DD-r2SCAN gives a nitrogen atom occupying an oxygen lattice site (N_O) in monoclinic ZrO2 (O site, CN = 3 (Zr), d_avg = 2.09 Å, M = 0 μB (q = +1), 1 μB (q = 0)) (remark: one charge is never the lowest (negative U); a lower electronic state was found; one vibration describes it poorly; from an extrapolated curve; such values missed their lab check) a Huang-Rhys parameter for charge state 0, from the relaxed geometry of charge state +1 of 100.
r2SCAN gives a vacant silicon site paired with a phosphorus atom occupying a silicon lattice site (Va_Si–P_Si) in alpha-quartz SiO2 (P3221, trigonal) (M_tot = 2 μ_B at q = +1, M_tot = 1 μ_B at q = 0) (remark: one vibration describes it poorly; from an extrapolated curve; such values missed their lab check) a Huang-Rhys parameter for charge state +1, from the relaxed geometry of charge state 0 of 33 and a Huang-Rhys parameter for charge state 0, from the relaxed geometry of charge state +1 of 66.